Formula, Symmetry, Case, Functional, Net moment [μB per atom]
Ga₃MnCa₃Ge₂, -, "thin (10-10)-oriented layer, ~12 Å thick, indexed on the ordered crystal's axes, outermost Ca replaced by Y", HSE06, 0.44
Fe₇Si, I4/mmm, "(100) slab, 3.9 Å thick film", PBEsol, 2.07